DFT results

| Compound | Space group | System | Functional | Remark | Result |
|---|---|---|---|---|---|
| molybdenum monocarbide | P-6m2 | Mn dissolved, rich limits set by the pure elements or spontaneous vacancies, ignoring other compounds | RPBE on r2SCAN geometries | the same calculation in r2SCAN missed its lab check | Q (V_Mo mechanism, equilibrium, Mo-rich, from the most stable site) 8.45 eV; activation energy for C-vacancy-mediated diffusion at equilibrium under Mo-rich conditions, referenced to the most stable site 6.56 eV; activation energy for Mo-vacancy-mediated diffusion at equilibrium under C-rich conditions, referenced to the most stable site 8.08 eV; Q (V_C mechanism, equilibrium, C-rich, from the most stable site) 7.66 eV |
| MoS2 (2H polytype, P63/mmc) containing 3.7×10²⁰ Cl atoms per cm³ on 1% of its S lattice sites | - | bulk layered crystal, periodic array of neutral dopants, at the undoped r2SCAN+rVV10 lattice, site symmetry m, no spin-orbit coupling | r2SCAN on r2SCAN+rVV10 geometries | not checked against measurements; another form is close in energy, and other methods may prefer it | calculated average position of the spin-majority impurity-derived gap band with respect to the valence band top 0.64 eV; calculated bottom of the majority-spin impurity band in the band gap, measured from the valence band maximum 0.62 eV; calculated highest energy of the dopant-induced gap band in the majority spin channel with respect to the VBM 0.66 eV; proportion of majority-spin in-gap impurity band states occupied by electrons 100 %; dopant (Cl) contribution to the spin-majority defect band in the gap 9 %; proportion of the impurity-induced majority-spin gap states on the chlorine atom's nearest neighbours 62 % |